HSE06 ΔSCF on r2SCAN+rVV10 geometries run on HfO₂(-111) (monoclinic, clean surface), C atom (bonded to 2 H and 2 C) of intact adsorbed EtCOOH, coverage 0.76 per nm² (remark: its lab check passed, but had no case like this; at best metastable, as a reacted form is lower; a bond of the surface opens) finished: C 1s BE (vs. E_vac of the adsorbate-free surface, one-point calibration to experiment) = 290.07 eV
HSE06 on r2SCAN geometries run on amorphous In-Zn-O with In:Zn = 1:2, O atom (bonded to 2 In and 2 Zn; 3.59 Å from the defect) at interstitial H (charge -1; as H on metal; nearest metals Zn at 1.7 Å, Zn at 1.7 Å, Zn at 2.6 Å, Zn at 2.7 Å and Zn at 2.9 Å) (remark: such values missed their lab check; a learned potential made the glass; usually not the lowest form at this charge; includes a lasting rearrangement of the glass; the sign means little, as η is near 1) finished: electric quadrupole coupling constant C_Q of the O-17 nucleus = 1.95 MHz
PBE0-D3(BJ)//ωB97X-D3(BJ) run on the gas-phase dissociative ionization e⁻ + YCl3(NMe3) → YCl3 + NMe3⁺ + 2 e⁻ (remark: not checked against measurements) finished: thermochemical threshold at 0 K = 9.28 eV
RPBE on rescaled rev-vdW-DF2 geometries run on interstitial F in the subsurface of Al/Ni-terminated NiAl(110), the most weakly bound atom of an adsorbed layer of 5.7 F atoms/nm² (4 per cell), with the others left on the surface, most stable site 2.15 to 4.3 Å deep (remark: the same calculation in rev-vdW-DF2 missed its lab check on pure metals; metastable, as a structure with a displaced host atom lies over 1 eV lower) finished: energy with respect to surface-adsorbed F = 3.23 eV
PBEsol on HSE06 geometries run on tetragonal SrTiO3 (space group I4/mcm), vanadium (V, which isn't a vacancy) on Ti's site, charge -1, spin 1, about C1 symmetry (remark: some of the distortion may be the host's own) finished: integrated spin density summed over all O sites = 0.10 electrons, integrated spin density summed over all Sr sites = 0.02 electrons, integrated spin density summed over all Ti sites = 0.52 electrons, integrated spin density summed over all V sites = 1.36 electrons
r2SCAN-D4//ωB97X-D3(BJ) run on the reactant complex of the gas-phase ligand exchange GaH2(CH3) + BH3 → GaH3 + BH2CH3, singlet (remark: not checked against measurements) finished: ΔH(298 K) relative to separated reactants = -161.6 kJ/mol
RPBE on r2SCAN geometries run on yttrium in place of an titanium atom in amorphous Ru₅₀Ti₅₀, mean over sites (remark: not checked against measurements; a learned potential made the glass; only 1 site gave a value) finished: substitution energy with bulk Y and bulk Ti as reference states = 1.46 eV
r2SCAN+rVV10 run on amorphous Si₃N₄ with surface densities of 4.3 F per nm² and 4.3 NH per nm², surface N atom (bonded to H and 2 Si, and to B of the adsorbate; 0.8 Å below the adsorbate-free surface's top heavy atom) beside intact adsorbed BCl3, coverage 0.86 per nm² (remark: one small patch, and a learned potential made the glass; the surface is metastable, as it has a lower form) finished: d(N–H) = 1.02 Å, shortest N–Si bond = 1.83 Å, longest N-Si bond distance = 1.84 Å, bond length between surface N and adsorbate B = 1.58 Å
PBE0-D4//rev-vdW-DF2 run on gaseous Yb2(C5H5)4(NH2)2 in the saturated vapor over solid Yb2(C5H5)4(NH2)2, molecular crystal, space group I222 (remark: the same calculation in rev-vdW-DF2 missed its lab check on differences between like compounds; melting and decomposition are ignored; this method overstates metal-organics' vapor pressures, on average over tenfold) finished: mole fraction at the temperature giving a vapor pressure of 1 Torr = 1
PBEsol run on tetragonal (P42/nmc) phase of ZrO₂ doped with Al on 12.5% of cation sites, with 3.12% of the O sites vacant for charge compensation, clamped to the polar phase's (111) plane at +2% biaxial strain, in its own lowest orientation, one quasi-random Zr28Al4O62 cell (remark: not checked against measurements; the tetragonal cell is distorted, and is tetragonal only on average) finished: mean optical dielectric constant = 5.19
r2SCAN with HSE06 band edges run on ordered In₀.₅Al₀.₅P (space group P-4m2), F on the P site (remark: a charge may not be stable) finished: lowest charge state that is stable = -2 e
r2SCAN+rVV10 run on cluster of 5 Re atoms on pristine, unpassivated wurtzite ZnO(10-10) (remark: this method missed its lab check; reactions weren't searched for, so a lower one may exist) finished: energy of the surface-bond-breaking configuration relative to the lowest-energy intact configuration = -2.31 eV
rev-vdW-DF2 run on surface step Si(CH₃)₃(N(C(CH₃)(NCH₃))(CH₃))* → Si(CH₃)₃* + Me-amd* on Ni(111), Me-amd: N,N'-dimethylacetamidinate finished: transition-state N–Si bond length for the bond being broken = 2.27 Å, abs(ν_imag) at the TS, rigid slab = 227 cm^-1, net Bader charge on the adsorbate in the activated complex = -0.30 e, zero-point energy correction to the forward activation energy = -0.04 eV
transition-state theory on r2SCAN+rVV10 run on GaN (0001) face bearing H₂O on one in four first-layer Ga atoms and OH on all the others, etch step *Ga + *OH + HBr(g) → *Ga-Br + H2O(g) (HBr turning OH into H2O), 1.05 nm² cell (remark: not checked against measurements; a higher saddle may lie on the way; other bonds change too; the polar slab has an unscreened field; the products lie above the transition state; the saddle covers only a later part of the step; the saddle may be that of another motion; the surface is metastable, as it has a lower form) finished: log10 of the gas-surface reaction rate per open site in s⁻¹ at 1 Torr and 600 °C, gas phase as the initial state = 4.2, log10 of the rate constant of crossing the barrier in s⁻¹ from the start of the path, 25 °C = 7.7, log10 of the rate constant of crossing the barrier in s⁻¹ from the start of the path, 250 °C = 9.6, log10 of the rate constant of crossing the barrier in s⁻¹ from the start of the path, 600 °C = 10.7
HSE06-D3(BJ)//r2SCAN+rVV10 with a CCSD(T) cluster correction run on H-covered Si(111), reaction Cl(g) + H* → HCl(g) (abstraction by a radical) at a surface Si atom, 1.15 nm² cell (remark: r2SCAN+rVV10 missed its lab check on barriers; a lower path may exist; a state is metallic, and so sensitive to the k-mesh; its electronic state is in doubt; other bonds change too) finished: TS energy relative to isolated reactants = -0.38 eV, reverse barrier height measured from the adsorbed product state = 0.72 eV
LAK on r2SCAN geometries run on amorphous oxide with a metal composition of In:Ga:Zn = 1:1:4, O atom (bonded to 1 Ga and 3 Zn; 3.81 Å from the defect) at interstitial H (charge -1; as H on metal; nearest metals Zn at 1.8 Å, Ga at 1.8 Å, Zn at 2.2 Å, Zn at 2.5 Å and Zn at 2.7 Å) (remark: such values missed their lab check; a learned potential made the glass; usually not the lowest form at this charge) finished: electric quadrupole coupling constant C_Q of the O-17 nucleus = -1.94 MHz